DFT results

| formula | symmetry | system | method | DOS within ~0.4 eV of EF [states/eV per atom] |
|---|---|---|---|---|
| L12 NbRu3 | Pm-3m, No. 221 | Sc on the Nb site, 1/8 substitution | HSE06 hybrid DFT | 0.892 |
| PtNi2Cu3Al6 | P4mm | Ag substituting for Ni (site 1 of 2), 1 in 8 | r2SCAN meta-GGA | 0.231 |